DFT results

Compound  Case  Theory  Remark  Longitudinal interatomic force constant (Cartesian IFC) of the bond [eV/Å²]  Band composition (share of the assigned motion) [%]
amorphous InGaZnO₄ surface model (OH coverage = 6.9 nm⁻²)  band of the In-O stretch of OH bonded to In and Zn (mixed with the Al-O stretch of O bonded to Al, Ga and In; Ga-O stretch of O bonded to Al, Ga and In; 2 modes per cell) at the reacting site after the step O-H* + O-AlMe2* → (O)2AlMe* + CH4 (earlier: AlMe3 monomer binds at O-H and loses Me as CH4), 1.2 nm² cell  r2SCAN+rVV10  one small patch, and a learned potential made the glass; noisy force constants; the product may have lower forms  9.9  40
(101̄0) surface of AlN with one NH₂ group bonded to each outermost aluminum and one hydrogen atom to each outermost nitrogen  band of the symmetric N-C stretch of CH3 bonded to N (3 modes per cell) at the reacting site after the step N-H* + Hf(NMe2)4 → N-Hf(NMe2)3* + HNMe2, 0.9 nm² cell  r2SCAN+rVV10  noisy force constants; the product may have lower forms  20.1  67